| compound | case | method | remark | result |
|---|---|---|---|---|
| freestanding (001)-oriented tetragonal ZrO₂ (P42/nmc) thin film with a thickness of 6 cation layers | ε∥ = +3% (biaxial), both faces clean, symmetry constraints on, (hkl) in the 3.6 × 3.6 × 5.2 Å setting | one-shot HSE06 on r2SCAN+rVV10 orbitals and geometries | not checked against measurements; keeps its phase only while its symmetry is held; the k-mesh can miss a band edge | ionisation energy (mean of both faces) 7.98 eV; electron affinity (mean of both faces) 3.14 eV; theoretical band gap (counting any surface states) 4.84 eV |
| substrate-free ZrO₂ film with a thickness of 6 cation layers, cut parallel to the (100) plane of the polar Pca21 crystal | polar axis c, 1×2 cell, bare, doped with 2 Al for Zr and 1 O vacancy per 51 Å² cell, dopants in the middle layers | one-shot HSE06 on r2SCAN+rVV10 orbitals and geometries | not checked against measurements; includes the doped film's leaving its phase; the k-mesh can miss a band edge | ionisation energy (face with the higher vacuum level) 8.36 eV; ionisation energy (face with the lower vacuum level) 8.12 eV; electron affinity (face with the higher vacuum level) 3.30 eV; electron affinity (face with the lower vacuum level) 3.06 eV; theoretical band gap (counting any surface states) 5.06 eV |